{"compound": "amorphous indium gallium oxide with an atomic In:Ga ratio of 1:5", "system": "Ga atom (bonded to 5 O; to 6 O without the defect; 2.77 Å from the defect) at an O vacancy holding two H (charge +2; as one H on metal and a hydroxyl; the missing O was bonded to 3 Ga; nearest metals Ga at 1.9 Å, Ga at 1.9 Å, Ga at 3.1 Å, Ga at 3.8 Å and Ga at 3.9 Å)", "method": "LAK on r2SCAN geometries", "remark": "such values missed their lab check; a learned potential made the glass", "⁷¹Ga C_Q [MHz]": -15.8}
{"compound": "amorphous multicomponent oxide with In, Ga and Zn cations in a mole ratio of 2:3:1", "system": "Ga atom (bonded to 4 O; to 5 O without the defect; 2.13 Å from the defect) at interstitial H (charge -1; as a hydroxyl; nearest metals Ga at 2.1 Å, Ga at 2.3 Å, In at 2.4 Å, Zn at 2.7 Å and Zn at 3.2 Å)", "method": "r2SCAN meta-GGA", "remark": "such values missed their lab check; a learned potential made the glass; the structure isn't a minimum in HSE06; metals trap two of the electrons, and in HSE06 such forms are almost never as stable as charge +1", "⁷¹Ga C_Q [MHz]": 23.8, "EFG asymmetry parameter η": 0.39}
{"compound": "amorphous gallium zinc oxide with an atomic Ga:Zn ratio of 5:1", "system": "Ga atom (bonded to 4 O; to 5 O without the defect; 2.44 Å from the defect) at an O vacancy (charge +2; the missing O was bonded to 2 Ga and 1 Zn; nearest metals Zn at 2.2 Å, Ga at 2.4 Å, Ga at 2.9 Å, Zn at 3.3 Å and Ga at 3.3 Å)", "method": "r2SCAN meta-GGA", "remark": "such values missed their lab check; a learned potential made the glass; includes a lasting rearrangement of the glass", "⁷¹Ga C_Q [MHz]": 16.1, "EFG asymmetry parameter η": 0.53}
{"compound": "amorphous In-Ga oxide (In:Ga = 1:2)", "system": "Ga atom (bonded to 5 O; to 4 O without the defect; 2.97 Å from the defect) at an O vacancy with one H 3.6 Å away (charge -1; as H on metal; the missing O was bonded to 1 In and 2 Ga; the metals nearest to the vacant site are In at 1.5 Å, Ga at 1.7 Å, In at 2.5 Å, Ga at 3.0 Å and Ga at 3.3 Å)", "method": "LAK on r2SCAN geometries", "remark": "such values missed their lab check; a learned potential made the glass; metals trap two of the electrons, and in HSE06 such forms are almost never as stable as charge +1", "⁷¹Ga C_Q [MHz]": -20.7}